With DFT-r2SCAN, we obtain for orthorhombic intermetallic Cr5Ir6Al (Immm, orthorhombic) a plasma frequency of 3.04 eV, a rms Fermi velocity of 2.64 ×10⁵ m/s, a resistivity times mean free path of 15.1 ×10⁻¹⁶ Ω m², a lowest plasma frequency of 2.10 eV, a highest plasma frequency of 3.42 eV and a resistivity times mean free path along best axis of 11.9 ×10⁻¹⁶ Ω m².